Computed values

According to DFT-PBE, rutile ZnF2 (space group P42/mnm) (+3% uniaxial strain along [001]) has a mean transverse normal strain of -1.236 %.
At the DFT-PBEsol level, CaLa₂FeO₆ (space group R3̄) (+0.5% strain applied along the [0001] axis) shows a mean transverse normal strain of -0.137 %.
At the DFT-PBEsol level, HfZrC₂ (space group P4/mmm) (-1.2% strain applied along the [001] axis) shows a mean transverse normal strain of 0.214 %.
According to PBE+D3(BJ), WVS₂Se₂ (space group P6̄m2) (+2% strain applied along the [11̄00] axis) has a mean transverse normal strain of -0.379 %.
According to DFT-PBEsol, Ta₂VN₃ (space group P6̄) (-0.8% strain applied along the [11̄00] axis) has a mean transverse normal strain of 0.213 %.
At the PBE+D3(BJ) level, CdI2-type tin diselenide (+2.25% strain applied along the [112̄0] axis) shows a mean transverse normal strain of -0.784 %.
At the DFT-PBE level, SnSiGe2 (space group P3m1) (+2.4% uniaxial strain along [1-100]) shows a mean transverse normal strain of -0.496 %.
According to PBE+D3(BJ), W₃MoS₄Se₄ (space group P3m1) (-2.4% strain applied along the [11̄00] axis) has a mean transverse normal strain of 0.424 %.
According to DFT-PBE, TaGeSi (space group I4mm) (-1% strain applied along the [110] axis) has a mean transverse normal strain of 0.119 %.
According to DFT-PBE, Al₄P₃Sb (space group R3m) (+2% strain applied along the [0001] axis) has a mean transverse normal strain of -0.392 %.
At the DFT-PBE level, ScBiAl₂O₆ (space group R3) (-0.8% strain applied along the [11̄00] axis) shows a mean transverse normal strain of 0.235 %.
According to DFT-PBEsol, CuGaO₂ (copper gallium oxide) (space group R3m) (+1.5% strain applied along the [112̄0] axis) has a mean transverse normal strain of -0.677 %.
According to DFT-PBEsol, AgGaSeTe (space group P3m1) (-1.6% uniaxial strain along [0001]) has a mean transverse normal strain of 0.647 %.
According to DFT-PBE, CoNiCu (space group P3m1) (-1.6% strain applied along the [112̄0] axis) has a mean transverse normal strain of 0.476 %.
At the DFT-PBE level, KW₃O₉ (space group P6mm) (+2.4% strain applied along the [0001] axis) shows a mean transverse normal strain of -0.168 %.
At the DFT-PBE level, Al₃P₂As (space group P3m1) (-3.6% strain applied along the [0001] axis) shows a mean transverse normal strain of 0.780 %.